## zirconium trichloride (ZrCl$_{3}$) (space group C2/m)
HSE06+D3 results
net magnetic moment: 0.00 μB/atom

## Na$_{6}$H$_{2}$TeS (space group Fm$\bar{3}$m)
r2SCAN+rVV10 results
net magnetic moment: 0.00 μB/atom

## BeHfF6 (space group R-3)
rev-vdW-DF2 results
net magnetic moment: 0.00 μB/atom

## Li3V2OF7 (space group Cm)
r2SCAN+U results
net magnetic moment: 0.00 μB/atom

## ScHf$_{2}$Se$_{6}$ (space group P$\bar{3}$1m)
r2SCAN+rVV10 results
net magnetic moment: 0.00 μB/atom

## SnTa$_{2}$MoS$_{6}$ (space group P$\bar{6}$m2)
DFT (LDA) results
net magnetic moment: 0.00 μB/atom

## Cs$_{2}$NaNbS$_{4}$ (space group I$\bar{4}$2m)
r2SCAN+rVV10 results
net magnetic moment: 0.00 μB/atom

## BiCl2F (space group Pnma)
r2SCAN+rVV10 results
net magnetic moment: 0.00 μB/atom

## Li$_{2}$B$_{2}$TeSe$_{3}$ (space group C2)
DFT-r2SCAN results
net magnetic moment: 0.00 μB/atom

## ZnSi2As2 (space group I41/amd)
DFT-r2SCAN results
net magnetic moment: 0.00 μB/atom

## Y$_{3}$AlC$_{3}$ (space group Pmma)
r2SCAN+rVV10 results
net magnetic moment: 0.00 μB/atom

## RbBiTeS (space group R3m)
vdW-DF3-opt2 results
net magnetic moment: 0.00 μB/atom

## Ti3AlC (space group Pm-3m)
DFT-r2SCAN results
net magnetic moment: 0.00 μB/atom

## NaSr$_{2}$Sn$_{3}$ (space group Cmcm)
r2SCAN+rVV10 results
net magnetic moment: 0.00 μB/atom

## Pb$_{2}$SbI (space group R$\bar{3}$m)
r2SCAN+rVV10 results
net magnetic moment: 0.00 μB/atom

## PdGeS$_{3}$ (space group Pmma)
r2SCAN+rVV10 results
net magnetic moment: 0.00 μB/atom